DFT results

r2SCAN meta-GGA gives CoMnO4 in P-421m a formation enthalpy of -1.5 eV per atom.
HSE06 hybrid DFT gives KNaCuAs in Amm2 a computed direct band gap of 1.65 eV.